{"formula": "MFM capacitor at V = 0 (film: Pca21 Hf0.5Zr0.5O2 (001), both electrodes: IrO2 (100) with O termination)", "case": "10 cation planes thick, ordered alloy, rutile IrO2 strained to fit the film, abrupt single-domain model, polarization counted from cubic fluorite, at the interface that the polarization points away from", "xc": "r2SCAN+rVV10", "remark": "not checked against measurements; the film became distorted at an interface; the film reconstructed here", "areal density of O(film)–Ir(electrode) contacts [per nm²]": 7.6, "min. contact length (film O to electrode Ir) [Å]": 1.86, "average O(film)–Ir(electrode) contact distance [Å]": 1.95, "areal density of Zr(film)–O(electrode) contacts [per nm²]": 5.0, "min. contact length (film Zr to electrode O) [Å]": 2.14, "average Zr(film)–O(electrode) contact distance [Å]": 2.37}
{"formula": "ordered Mg0.125Zn0.875Se", "sg": "F-43m", "case": "Fe_{Zn}, ordered-alloy host, defect on the 24g position with 4 Se neighbours (mean distance 2.46 Å), pure elements as chemical-potential references, Δμ = 0", "xc": "hybrid DFT (HSE06)", "remark": "a hybrid suits this metal reservoir poorly; not checked against measurements", "defect formation energy at mid-gap [eV]": 0.39, "ground-state defect charge for EF − EV = Eg/2 [e]": 0.00, "formation energy (charge +1, Fermi level at VBM) [eV]": 0.04, "formation energy (charge 0, Fermi level at VBM) [eV]": 0.39}
{"formula": "amorphous HfO2 with 6.7 F per nm²", "case": "surface Hf atom (bonded to 5 O and F, and to F of the adsorbate; 3.4 Å below the adsorbate-free surface's top heavy atom) beside intact adsorbed CHF3, coverage 0.84 per nm²", "xc": "r2SCAN+rVV10", "remark": "one small patch, and a learned potential made the glass; the surface is metastable, as it has a lower form", "minimum Hf–O bond length [Å]": 1.95, "maximum Hf–O bond length [Å]": 2.49, "Hf–F bond length [Å]": 2.08, "Hf–F(ads) bond length [Å]": 2.52}
{"formula": "monoclinic ZrO2", "case": "Nb_{Zr}–Ge_{Zr}, charge +1, atom: Ge with 6 O at 1.86 to 2.15 Å, part of the defect", "xc": "r2SCAN ΔSCF", "remark": "such values missed their lab check", "Ge 2p core-level shift with respect to Ge_Zr in the 0 charge state [eV]": 0.14, "initial-state component of the Ge 2p XPS chemical shift, referenced to germanium substituting for zirconium in the 0 charge state [eV]": 0.15, "final-state contribution to the Ge 2p core-level shift relative to Ge on the Zr site in charge state 0 [eV]": -0.01}
{"formula": "third transition state in the aqueous cleavage of the Si-O bond of Si-OH at a corner of the cube Si8O12, whose other corners bear H (a cluster model of SiO2) by HF", "case": "3 further explicit waters, etchant at 1 mol/L, associative path; at this point: Si-O breaks", "xc": "ωB97M-V/SMD//B3LYP-D4", "Wiberg bond index (WBI) for the Si-O bond to the departing group": 0.24, "partial charge on the central Si from IAO population analysis [e]": 1.97, "IAO partial charge of the leaving oxygen atom [e]": -0.74}
{"formula": "near-interface V_Ga-H defect in an Al2O3/GaN(0001) stack", "case": "interface 1 (Al2O3 on Ga-polar GaN(0001)), 0.8 Å into the GaN", "xc": "hybrid DFT (HSE06)", "remark": "one site in one model; this method missed its lab check", "thermodynamic charge-state transition energy (-1/-2) from the valence band top of GaN [eV]": 1.75}
{"formula": "Ce-doped m-ZrO2 (P21/c), 12.5 cat% Ce", "case": "epitaxially strained to the (001) plane of the polar phase at +2% biaxial strain, in its own lowest-energy orientation, single Zr28Ce4O64 SQS", "xc": "DFT (PBEsol)", "remark": "not checked against measurements", "film energy relative to the polar orthorhombic phase (Pca2_1) film [meV per formula unit]": -59.5}
{"formula": "a single Ag adatom at an A step (with a square microfacet) of Al(111)", "xc": "r2SCAN+rVV10", "distance to the nearest Al atom at the step's foot [Å]": 2.61, "absolute Hirshfeld spin moment at the foot of the step [μB]": 0.00}
{"formula": "AlN(10-10) fully covered with Al–OH and N–H groups (one adsorbate per top-layer Al or N)", "case": "band of the bend of OH bonded to Al (mixed with the Al-O stretch of OH bonded to Al; one mode per cell) at the reacting site after the step O-H* + SiMe3(NMe2) → O-SiMe3* + HNMe2, 0.9 nm² supercell", "xc": "r2SCAN+rVV10", "remark": "not checked against measurements; the product may have lower forms", "per-cell infrared absorption intensity for light polarized normal to the surface [km/mol]": 17}
{"formula": "gaseous AlCl2(NHtBu)", "case": "name: (tert-butylamido)dichloroaluminium", "xc": "binary-encounter-Bethe (BEB) theory on G0W0 levels//ωB97X-D3(BJ)", "remark": "not checked against measurements", "kiz (Maxwellian, Te = 2 eV) [m³/s]": 4.1e-16, "kiz (Maxwellian, Te = 3 eV) [m³/s]": 3.9e-15, "kiz (Maxwellian, Te = 5 eV) [m³/s]": 2.9e-14, "kiz (Maxwellian, Te = 10 eV) [m³/s]": 1.6e-13}
{"formula": "the reaction RhCl(PF3)2* → RhCl(PF3)* + PF3* on Rh(211) precovered with 11.2 H per nm²", "case": "1.78 nm² cell", "xc": "RPBE//rev-vdW-DF2", "remark": "an earlier saddle may be higher; a reactant or product has no intact minimum", "apparent activation barrier, referenced to the gas-phase reactant [eV]": -1.18}
{"formula": "α-Al2O3(0001) hydroxylated to 15.3 bridging OH/nm²", "case": "reaction O-SiHCl2* + H2O → O-SiHCl(OH)* + HCl (co-reactant's ligand exchange; following O-H* + SiHCl3 → O-SiHCl2* + HCl; the grafted Si is bonded to one O of the surface), 1.37 nm² surface cell", "xc": "transition-state theory on rev-vdW-DF2//r2SCAN+rVV10", "remark": "r2SCAN+rVV10 missed its lab check on barriers", "log10 reaction rate (s⁻¹ per free site, from the gas, 1 Torr, 100 °C)": 2.7, "log10 reaction rate (s⁻¹ per free site, from the gas, 1 Torr, 200 °C)": 2.4, "log10 reaction rate (s⁻¹ per free site, from the gas, 1 Torr, 300 °C)": 2.3, "log10 reaction rate (s⁻¹ per free site, from the gas, 1 Torr, 400 °C)": 2.3, "log10 of the rate constant (s⁻¹) for reaction from the adsorbed state at 100 °C": 5.0, "log10 of the rate constant (s⁻¹) for reaction from the adsorbed state at 200 °C": 6.5}
{"formula": "reconstructed fluorinated rutile TiO2(110) bearing terminal and bridging F, with 2.6 O/nm² each substituted by 2 F", "case": "surface unit cell of 1.15 nm²", "xc": "r2SCAN+rVV10", "remark": "a rebuilt layer, which a real surface needn't reach; sensitive to the slab's thickness", "change in the vacuum level from the unmodified surface, with potentials aligned deep in the slab [eV]": 0.10}
{"formula": "amorphous ternary oxide containing indium and gallium in a mole ratio of 3 to 1", "case": "Ga atom (bonded to 6 O; to 5 O without the defect; 2.66 Å from the defect) at interstitial H (charge -1; as a hydroxyl; nearest metals Ga at 2.7 Å, Ga at 2.7 Å, In at 2.8 Å, In at 2.8 Å and Ga at 3.2 Å)", "xc": "LAK on r2SCAN geometries", "remark": "such values missed their lab check; a learned potential made the glass; metals trap two of the electrons, and in HSE06 such forms are almost never as stable as charge +1; includes a lasting rearrangement of the glass", "C_Q(⁷¹Ga) [MHz]": -23.0}
{"formula": "α-PbO2 phase of TiO2 with 1 P substituting for Ti and 1 N for O per 16-formula-unit cell", "case": "most stable configuration found, fully relaxed cell, P1 symmetry", "xc": "r2SCAN+rVV10", "remark": "not checked against measurements; the α-PbO2-type cell's phonons weren't tested", "average distance from Ti to its bonded neighbors [Å]": 1.937, "effective number of neighbours coordinating titanium": 5.4, "average distance from P to its bonded neighbors [Å]": 1.572, "effective number of neighbours coordinating phosphorus": 3.9}
{"formula": "densified glassy SiO2 with a single La interstitial", "case": "EF = (E_VBM + E_CBM)/2", "xc": "DD-PBE0 on r2SCAN geometries", "remark": "not checked against measurements; the glass is a bond-switching model", "equilibrium charge state [e]": 3}
{"formula": "SiO2(101) (α-cristobalite, 4.9 single silanols/nm²)", "case": "band of the O-H stretch of OH bonded to Hf (the 3rd highest in wavenumber of 3 such; one mode per cell) at the reacting site before the step Hf-O-H* + GaMe3 → Hf-O-GaMe2* + CH4 (earlier: HfCl4 binds at O-H and loses Cl as HCl, then H2O replaces the grafted group's Cl with OH, releasing HCl (three times)), 1.6 nm² supercell", "xc": "rev-vdW-DF2", "mean length of the bonds involved in the stretch [Å]": 0.973}
{"formula": "F-43m AlP containing 3.8×10²⁰ cm⁻³ of C_Al defects (1.56% of Al sites)", "case": "periodically doped with neutral impurities, r2SCAN cell parameters from before doping, excluding SOC", "xc": "TASK on r2SCAN geometries", "remark": "not checked against measurements", "conduction-band velocity normalised to the undoped value, after correction for supercell folding, at the energy to which one electron per dopant would fill the band": 0.89, "spectral weight of the unfolded conduction band at the hypothetical EF for n = N_dopant [%]": 83, "C-derived fraction of the conduction band (CB) at the nominal Fermi level for one electron per impurity [%]": 5.7, "fraction of the conduction band on the replaced host atom prior to doping, at the filling level for one electron per dopant [%]": 0.8}
{"formula": "reaction Mo(CH2CHCH2)Cp(CO)2* → Mo(CH2CHCH2)(CO)2* + (Cp)* on Mo(321) precovered with 1.8 (Cp) per nm²", "case": "1.67 nm² surface supercell", "xc": "r2SCAN+rVV10//rev-vdW-DF2", "remark": "the same calculation in rev-vdW-DF2 missed its lab check on clean surfaces' barriers; an adsorbate's ring lies on the surface, and has nearly left its metal; it may split as it lands; the barrier may be far too high, as the path may not begin at the reactant's lowest pose; a lower path, on which other bonds change too, may exist; only an estimate, as no saddle converged", "energy barrier for the surface reaction from the adsorbed initial state [eV]": 5.22}
{"formula": "HfCp(NMe2)3 adsorbed on hydroxylated wurtzite ZnO(0001), with 5.6 bridging OH per nm²", "case": "molecularly adsorbed at 0.92 per nm²", "xc": "r2SCAN+rVV10", "remark": "partly dissociated, with a bond stretched by over 18%; the slab has an unscreened polarization field; a bond of the surface opens", "Q_Bader(adsorbate), net [e]": 0.08, "vacuum level shift ΔE_vac due to adsorption [eV]": 1.92}
{"formula": "4H-SiC", "case": "Si_{C}–B_{C}, 4H polytype, charge 0, spin 1/2, on the quasi-cubic site of C and the quasi-cubic site of C, about C1 symmetry, nucleus: C with 4 Si at 1.88 to 1.89 Å, 3.11 Å from the atom with the most spin", "xc": "r2SCAN on HSE06 geometries", "remark": "in a test radical the isotropic part was over 25% off the all-electron value", "¹³C isotropic hyperfine parameter a_iso [MHz]": 24.6, "dipolar part of the ¹³C hyperfine interaction, (A∥ − A_iso)/2 [MHz]": 5.63}
{"formula": "amorphous Ga-Zn oxide (Ga:Zn = 1:2)", "case": "Zn atom (bonded to 4 O at 1.85 to 2.09 Å), defect-free, quenched sample 5", "xc": "DFT (r2SCAN)", "remark": "such values missed their lab check; a learned potential made the glass", "⁶⁷Zn quadrupolar coupling constant C_Q [MHz]": 27.5, "EFG asymmetry parameter η": 0.76}
{"formula": "SnS-type SiGeSeTe monolayer with Si and Te on top and Ge and Se on the bottom", "case": "undistorted form, cell fixed to the polar phase", "xc": "DFT (PBEsol)", "remark": "not checked against measurements; the gap closes, so it's sensitive to the k-mesh", "total energy minus that of the polar form [meV per 4-atom cell]": 32.70}
{"formula": "amorphous In-Ga-Zn-O (In:Ga:Zn = 1:3:2)", "case": "O atom (bonded to 1 In, 1 Ga and 1 Zn; 2.74 Å from the defect) (the higher in coupling of 2 such) at an O vacancy (charge +2; the missing O was bonded to 2 Ga and 1 Zn; nearest metals Ga at 2.0 Å, Zn at 2.2 Å, Ga at 2.2 Å, Ga at 2.9 Å and Ga at 2.9 Å)", "xc": "LAK on r2SCAN geometries", "remark": "such values missed their lab check; a learned potential made the glass", "¹⁷O quadrupolar coupling constant C_Q [MHz]": 5.98}